Computed values

[DFT-HSE06] cubic AuInSn in #216, (1 1 0) facet, 11.7 Å film: computed E_gap = 0.00 eV
[DFT (LDA)] hexagonal HfCoAl in #189, (10-10) facet, 5.9 Å film: computed E_gap = 0.00 eV
[MS1] rhombohedral Mg2Ti3AlS8 in #166: electronic density of states near the Fermi level (within about 0.4 eV) = 0.458 states/eV per atom, spin polarisation near the Fermi level = 97.65 %, maximum local spin moment = 0.839 μ_B
[HSE06+D3] trigonal Na2H6PtO6 in #147, isolated sheet, 1 layer: ionisation energy = 6.11 eV
[DFT-HSE06] LaNiBi in P63/mmc, Pb substituting for Bi, 1 in 12 (remark: doubtful: the average over energy may be far from the value at the Fermi level itself, and can even change the other way): electronic density of states near the Fermi level (within about 0.4 eV) = 0.239 states/eV per atom
[DFT-HSE06] Fe4CoGe2 in R-3m, neutral Ge-on-Fe antisite (next to 1 Co, 9 Fe and 4 Ge), 28-atom cell (remark: doubtful: the cells may be in different spin or electronic states, so their differences needn't come from the stated change): electronic density of states near the Fermi level (within about 0.4 eV) = 0.300 states/eV per atom, spin polarisation near the Fermi level = -30.09 %, total magnetization of the cell = 45.87 μ_B
[PET-OMAD-S (machine-learned potential)] trigonal Hf6PdAs2 in #157, Ta(Hf) (4-fold site), 1 in 18: substitution energy = 0.52 eV
[PBEsol+SOC] rhombohedral Ti2Si5C7 in #160, P(Si) (site 2 of 5), 20% P (remark: doubtful: the moment doesn't fit the electron count, so bands are partly filled on this k-mesh): total magnetization of the cell = 0.708 μ_B, maximum local spin moment = 0.372 μ_B, largest orbital moment magnitude on any atom = 0.006 μ_B
[r²SCAN+SOC] orthorhombic PdIn2 in #70: electronic density of states near the Fermi level (within about 0.4 eV) = 0.336 states/eV per atom
[DFT-r2SCAN] cubic Cs3CoH6 in #225, (1 1 0) facet, 6.2 Å film: ionisation energy = 2.02 eV
[DFT-r2SCAN] tetragonal Cs2AgAuCl2Br4 in #139, (1 0 0) facet, 11.3 Å film: computed E_gap = 1.02 eV
[DFT-r2SCAN] tetragonal Nb14MoRh in #123, W(Nb) (site 1 of 5), 1 in 28: lattice parameter a = 6.521 angstrom, lattice parameter c = 6.546 angstrom, avg. dopant–NN distance (8 neighbors) = 2.805 angstrom, volumetric strain based on volume per atom = -0.406 %
[TM] hexagonal SrPdP in #194, (11-20) facet, 10.2 Å film: work function Φ = 3.58 eV
[mBEEF] rhombohedral MgVN2 in #166, (10-10) facet, 4.2 Å film (remark: doubtful): electronic density of states near the Fermi level (within about 0.2 eV) = 0.313 states/eV per atom, spin polarisation near the Fermi level = -8.86 %, maximum local spin moment = 1.532 μ_B
[DFT-r2SCAN] cubic HgSnBi2 in #225, (1 1 0) facet, 10.8 Å film (remark: doubtful): electronic density of states near the Fermi level (within about 0.2 eV) = 0.489 states/eV per atom
[WC] sinoite (disilicon dinitride oxide), Nb(Si), 1 in 16 (remark: doubtful: differences from other cells or methods may come from unequal k-meshes, smearings or other settings): maximum local spin moment = 0.673 μ_B
[EAM (force field)] monoclinic Cu2NiPd4 in #12: bulk modulus = 159 GPa
[DFT-r2SCAN] tetragonal Cs2PoCl2Br4 in #139, (1 0 1) facet, 18.8 Å film: ionisation energy = 6.58 eV
[BLYP] orthorhombic Ba2CdP2 in #36, (1 0 0) facet, 8.9 Å film (remark: doubtful: it includes the strain energy of another functional's geometry): surface formation energy = 0.69 J m-2
[DFT-HSE06] tetragonal ordered In0.4Ga0.6Sb in #119, (1 0 0) facet, 8.9 Å film: computed minimum direct band gap = 1.018 eV [experiment: bulk In0.4Ga0.6Sb (alloy, F-43m): band gap 0.4 eV (polycrystal, 300 K, electrical and optical)]
[HSEsol] Ta2AlC MAX phase in #194, Co(Ta), 1 in 16: electronic density of states near the Fermi level (within about 0.4 eV) = 0.294 states/eV per atom
[HISS] MnFeAl2 in I-4m2, (100) surface, 3.6 Å film (remark: doubtful): work function Φ = 3.82 eV
[DFT-PBEsol] YNi2Zn4, (100) thin film, about 10 Å thick (on the ordered crystal's own axes), with Hg for the outermost Zn: average nearest-neighbor distance ⟨dNN⟩ = 2.544 angstrom, z_max − z_min of the atomic positions = 9.418 angstrom, nearest-neighbour separation between a substitutional atom and the host film = 2.745 angstrom
[optB88-vdW] CuBi, isolated sheet: work function Φ = 3.89 eV
[DFT-r2SCAN] cubic ordered Mn3Ge0.5Sn0.25Si0.25 in #202: ρ_calc = 6.480 g/cc, average nearest-neighbor distance ⟨dNN⟩ = 2.554 angstrom, lattice parameter a = 9.916 angstrom, mean Si–neighbor distance (12 nearest neighbors) = 2.699 angstrom, mean Sn–neighbor distance (12 nearest neighbors) = 2.846 angstrom
[DFT-r2SCAN] tetragonal NdGa6 in #125: electronic density of states near the Fermi level (within about 0.4 eV) = 1.232 states/eV per atom, spin polarisation near the Fermi level = 79.94 %, maximum local spin moment = 3.021 μ_B
[DSH] monoclinic Cs5H4Br in #12, Va(H)^{×} (site 2 of 2), 30-atom cell: computed widest band gap in the vicinity of the Fermi level = 2.979 eV, computed highest occupied to lowest unoccupied eigenvalue gap = 2.188 eV, total magnetization of the cell = 1 μ_B, maximum local spin moment = 0.025 μ_B
[DFT-r2SCAN] Li2CdSb, (110) thin film, about 7 Å thick: work function Φ = 3.87 eV
[DFT-r2SCAN] monoclinic Ta4Nb2C5 in #12, Cl(C) (site 3 of 3), 20% Cl: electronic density of states near the Fermi level (within about 0.4 eV) = 0.418 states/eV per atom
[DFT-PBEsol] HfTiCu in I4mm: elastic-constant Debye temperature TD = 322.6 K
[DFT-PBEsol] cubic TiIrZnGa in #216, (1 1 0) facet, 10.8 Å film: work function Φ = 4.53 eV
[DFT (LDA)] rhombohedral La3Y5S8 in #166, Te(S) (next to 2 La and 4 Y), 1 in 16 (remark: doubtful: it includes the strain energy of another functional's geometry): substitution energy = 2.11 eV